Calculated properties

film of Rh2Ge on Ga2AsSb (001) | r2SCAN meta-GGA | interfacial energy γ: 0.41 J m-2